DFT results

B2GP-PLYP-D3(BJ)//ωB97X-D3(BJ) gives the gas-phase dissociation GaCl2(iPr-amd) → GaCl2 + iPr-amd (iPr-amd: N,N'-diisopropylacetamidinato) (remark: not checked against measurements) a bond dissociation energy at 0 K of 4.52 eV.
PBE0-D3(BJ)//ωB97X-D3(BJ) gives the gas-phase dissociation MgCp2(NH3) → MgCp2 + NH3 (remark: not checked against measurements) a bond dissociation energy at 0 K of 0.36 eV.
r2SCAN-D4//ωB97X-D3(BJ) gives the gas-phase dissociation PMe2(tBu) → PMe2 + tBu (remark: not checked against measurements) a bond dissociation energy at 0 K of 2.41 eV.
B2GP-PLYP-D3(BJ)//ωB97X-D3(BJ) predicts that the gas-phase dissociation MnCp(CO)2(OH2) → MnCp(CO)(OH2) + CO (remark: not checked against measurements; a ground state's spin is unsure; spin-contaminated) has a bond dissociation energy at 0 K of 2.59 eV.
r2SCAN-D4//ωB97X-D3(BJ) predicts that the gas-phase dissociation CoCp(CO)(thf) → Co(CO)(thf) + Cp (thf: tetrahydrofuran) (remark: not checked against measurements; a ground state's spin is unsure) has a bond dissociation energy at 0 K of 2.88 eV.
B2GP-PLYP-D3(BJ)//ωB97X-D3(BJ) predicts that the gas-phase dissociation MoO2H(iPr-amd) → Mo(O)H(iPr-amd) + O (iPr-amd: N,N'-diisopropylacetamidinato) (remark: not checked against measurements; a ground state's spin is unsure) has a bond dissociation energy at 0 K of 6.66 eV.
PBE0-D3(BJ)//ωB97X-D3(BJ) gives the gas-phase dissociation Pt(CO)3(NMe3) → Pt(CO)2(NMe3) + CO (remark: not checked against measurements) a bond dissociation energy at 0 K of 0.87 eV.
ωB97M-V//ωB97X-D3(BJ) gives the gas-phase dissociation SeH(NHtBu) → Se(NHtBu) + H (remark: not checked against measurements) a bond dissociation energy at 0 K of 2.71 eV.
PBE0-D3(BJ)//ωB97X-D3(BJ) gives the gas-phase dissociation P(SMe)3 → P(SMe)2 + SMe (remark: not checked against measurements) a bond dissociation energy at 0 K of 2.58 eV.
ωB97M-V//ωB97X-D3(BJ) predicts that the gas-phase dissociation TeMe(NEt2) → Te(NEt2) + CH3 (remark: not checked against measurements) has a bond dissociation energy at 0 K of 2.06 eV.
PBE0-D3(BJ)//ωB97X-D3(BJ) gives the gas-phase dissociation TeCl(NEt2) → Te(NEt2) + Cl (remark: not checked against measurements) a bond dissociation energy at 0 K of 2.75 eV.
r2SCAN-D4//ωB97X-D3(BJ) predicts that gas-phase loss of THF from Co(CO)(NO)(thf) (thf: tetrahydrofuran) (remark: not checked against measurements) has a bond dissociation energy at 0 K of 1.20 eV.